Formula	Space group	Case	Theory	Remark	Result
CuNi3Ca2Si2	P3m1, #156	neutral N interstitial, 32-atom cell	HISS	-	density of states within about 0.4 eV of the Fermi level 0.317 states/eV per atom
RuMgAs	P-62m, #189	neutral As vacancy (next to 3 Mg and 6 Ru), 54-atom cell	DFT (r2SCAN)	-	density of states within about 0.4 eV of the Fermi level 0.488 states/eV per atom
Zr2MnZn	P4/mmm	-	BLYP	-	density of states within about 0.4 eV of the Fermi level 0.903 states/eV per atom
Co7Cu3	P-6m2	-	DFT (LDA)	-	density of states within about 0.4 eV of the Fermi level 1.068 states/eV per atom; spin polarisation near the Fermi level -44.17 %; largest spin moment on one atom 1.515 μB
FeMnSr3O7	I4mm, #107	substitutional N impurity at the O site (next to 1 Fe and 1 Mn), 1 in 28	hybrid DFT (HSE06)	-	density of states within about 0.4 eV of the Fermi level 0.059 states/eV per atom; spin polarisation near the Fermi level 80.90 %; largest spin moment on one atom 3.631 μB
YMg2Si2	P2/m, #10	-	hybrid DFT (HSE06)	-	density of states within about 0.4 eV of the Fermi level 0.260 states/eV per atom
AgSb2F12 (silver(II) hexafluoroantimonate)	P-1, #2	-	r2SCAN+D3(BJ)	-	density of states within about 0.4 eV of the Fermi level 0.209 states/eV per atom
Ta2Y2C3	P-1, #2	neutral C vacancy (next to 3 Ta and 3 Y), 35-atom cell	HSE03	-	density of states within about 0.4 eV of the Fermi level 0.375 states/eV per atom
Nb3Cr	Fm-3m	-	DFT (PBEsol)	-	density of states within about 0.4 eV of the Fermi level 1.278 states/eV per atom
In3Rh4Mg	I4/mmm, #139	-	r2SCAN+SOC	-	density of states within about 0.4 eV of the Fermi level 0.244 states/eV per atom
Sn4ZnRh2	R-3m, #166	substitutional Ag impurity at the Zn site, 1 in 4	DFT (r2SCAN)	-	density of states within about 0.4 eV of the Fermi level 0.394 states/eV per atom
Pt2IrLa3	C2/m, #12	-	hybrid DFT (HSE06)	-	density of states within about 0.4 eV of the Fermi level 0.482 states/eV per atom
AgHf2S4	Fd-3m, #227	-	hybrid DFT (HSE06)	-	density of states within about 0.4 eV of the Fermi level 0.339 states/eV per atom; shear modulus (Hill average) 21.66 GPa; Young's modulus (Hill average) 59.80 GPa; elastic constant C11 104.7 GPa; elastic constant C12 72.31 GPa; elastic constant C44 26.31 GPa
Y5Ni2Te	Fmmm	neutral Te interstitial, 32-atom cell	DFT (PBEsol)	doubtful: it relaxed to a cell whose proportions differ from the given one's by over 8%	density of states within about 0.4 eV of the Fermi level 0.957 states/eV per atom
MgAg6Bi	P-6m2	neutral Bi-on-Ag antisite (site 2 of 2), 24-atom cell	DFT (r2SCAN)	-	density of states within about 0.4 eV of the Fermi level 0.292 states/eV per atom
C15 Co2Nb	-	substitutional Cr impurity at the Co site, 1 in 16	optB88-vdW	-	density of states within about 0.4 eV of the Fermi level 1.486 states/eV per atom
PdTa3	Pm-3n, #223	-	WC	doubtful: the average over energy may be far from the value at the Fermi level itself, and can even change the other way	density of states within about 0.4 eV of the Fermi level 1.008 states/eV per atom
D022 InPd3	-	substitutional Pt impurity at the In site, 1 in 8	r2SCAN+rVV10	-	density of states within about 0.4 eV of the Fermi level 0.691 states/eV per atom
SrPtAuIn	R3m	neutral Pt vacancy, 32-atom cell	r2SCAN+SOC	-	density of states within about 0.4 eV of the Fermi level 0.404 states/eV per atom
Pd3Bi3Sb	R-3	Pb substituting for Bi, 1 in 12	DFT (PBEsol)	-	density of states within about 0.4 eV of the Fermi level 0.467 states/eV per atom
AuTlSe	C2/m, #12	substitutional Bi impurity at the Se site, 1 in 12	r2SCAN+SOC	-	density of states within about 0.4 eV of the Fermi level 0.121 states/eV per atom
RuFe2Sc3Si3	Amm2, #38	-	DFT (PBEsol)	-	density of states within about 0.4 eV of the Fermi level 0.587 states/eV per atom; spin polarisation near the Fermi level -8.28 %; largest spin moment on one atom 0.429 μB; energy of mixing from ScRuSi and ScFeSi in the P-62m structure 1.096 meV/atom
Au4AgBa2Sb3	C222, #21	substitutional Pt impurity at the Au site (site 3 of 3), 1 in 12	DFT (r2SCAN)	-	density of states within about 0.4 eV of the Fermi level 0.293 states/eV per atom
AlPd3Sc2	P-3m1, #164	neutral Sc-on-Pd antisite (next to 3 Al, 6 Pd and 5 Sc), 48-atom cell	HSEsol	-	density of states within about 0.4 eV of the Fermi level 0.438 states/eV per atom
rock-salt CrN	Fm-3m	Li substituting for Cr, 1 in 16	hybrid DFT (HSE06)	not the ground state	density of states within about 0.4 eV of the Fermi level 0.176 states/eV per atom; spin polarisation near the Fermi level 99.26 %; net spin moment of the cell 43 μB; largest spin moment on one atom 2.637 μB
IrGe4	P3_121, #152	substitutional Zn impurity at the Ge site (site 2 of 3), 1 in 24	optB88-vdW	-	density of states within about 0.4 eV of the Fermi level 0.289 states/eV per atom
Ni2Co5Ge4	P3m1, #156	substitutional Ga impurity at the Co site (next to 7 Co, 6 Ge and 1 Ni), 1 in 15	DFT (PBEsol)	-	density of states within about 0.4 eV of the Fermi level 0.862 states/eV per atom; spin polarisation near the Fermi level -24.46 %; net spin moment of the cell 5.808 μB; largest spin moment on one atom 1.045 μB
ZnAuZr2	I4/mmm, #139	substitutional Mg impurity at the Zn site, 1 in 8	vdW-DF3-opt2	-	density of states within about 0.4 eV of the Fermi level 0.978 states/eV per atom
Au2Ni10SrB6	P1, #1	close pair	DFT (r2SCAN)	-	density of states within about 0.4 eV of the Fermi level 0.430 states/eV per atom; interaction energy of the pair (negative for attraction) -0.082 eV
Cu4Ti3Ge2	P31m, #157	-	hybrid DFT (HSE06)	-	density of states within about 0.4 eV of the Fermi level 0.351 states/eV per atom
VMo2CrN4	P-6m2	-	HSE03	-	density of states within about 0.4 eV of the Fermi level 0.385 states/eV per atom
La4PAsSb2	P2/m, #10	-	hybrid DFT (HSE06)	-	density of states within about 0.4 eV of the Fermi level 0.092 states/eV per atom